Computed values

HfSiS contact to 1L-MoS2 / r²SCAN+rVV10 with HSE06 band edges (remark: this method failed a lab check: a barrier's change between two contacts, against spectra) / electron barrier: 0.677 eV / hole barrier: 1.401 eV
HfSi on Si(110), with segregated In / r²SCAN with HSE06 band edges (remark: this method failed its lab check) / electron barrier: 0.40 eV / hole barrier: 0.72 eV
PtCoO2(0001)/NaI(100) stack / r²SCAN+rVV10 with HSE06 band edges (remark: this method failed a lab check: a barrier's change between two metals on one substrate) / electron barrier: 0.97 eV / hole barrier: 3.50 eV
monolayer h-BN on Rh(110) / r²SCAN+rVV10 with HSE06 band edges / electron barrier: 2.322 eV / hole barrier: 3.299 eV
I4/mmm Hf3Te2(001) on Pbca HfO2(010) / r²SCAN+rVV10 with HSE06 band edges (remark: this method failed a lab check: a barrier's change between two metals on one substrate) / electron barrier: 2.42 eV / hole barrier: 3.59 eV
RuO2 in contact with InP(100) / r²SCAN with HSE06 band edges (remark: this method failed a lab check: a barrier's change between two contacts on one III–V crystal; this method failed a lab check: a barrier's change between two nitrides or other such compounds on Si or Ge) / electron barrier: -0.05 eV / hole barrier: 1.38 eV
Im-3m W(110) on Pnnm OsP2(001) / r²SCAN+rVV10 with HSE06 band edges (remark: this method failed a lab check: a barrier's change between two metals on one substrate) / electron barrier: 0.85 eV / hole barrier: 0.53 eV
TiAl(101) deposited on MgF2(101) (rutile structure) / r²SCAN+rVV10 with HSE06 band edges / electron barrier: 2.75 eV
Ru2P in contact with GaSb(110) / r²SCAN with HSE06 band edges (remark: this method failed its lab check) / electron barrier: 0.31 eV / hole barrier: 0.22 eV
ScNiSi in contact with 6H-SiC(0001) / r²SCAN with HSE06 band edges (remark: this method failed its lab check) / electron barrier: 0.77 eV / hole barrier: 2.14 eV
a-Zr0.7Mg0.3O1.7/GaN heterojunction / r²SCAN with hybrid band edges (remark: a learned potential made the glass; this method failed a lab check: barrier for electrons) / electron barrier: 1.399 eV
Li in contact with β-Ga2O3(010) / r²SCAN with HSE06 band edges (remark: this method failed its lab check) / electron barrier: -0.11 eV / hole barrier: 4.29 eV
TaN(10-10) (P-6m2)/rhombohedral InSe(0001) stack / r²SCAN+rVV10 with HSE06 band edges (remark: this method failed a lab check: a barrier's change between two metals on one substrate) / electron barrier: 0.89 eV / hole barrier: 0.23 eV
P-6m2 WN(0001) on P21/c Ba2TiO4(10-1) / r²SCAN+rVV10 with HSE06 band edges (remark: this method failed a lab check: a barrier's change between two metals on one substrate) / electron barrier: 1.50 eV / hole barrier: 4.26 eV
Ag(111) deposited on LaAlO3(10−14) (rhombohedral perovskite structure) / r²SCAN+rVV10 with HSE06 band edges / electron barrier: 1.59 eV
Hf4CuSi4 in contact with Ge(100) / r²SCAN with HSE06 band edges (remark: this method failed its lab check) / electron barrier: 0.55 eV / hole barrier: 0.10 eV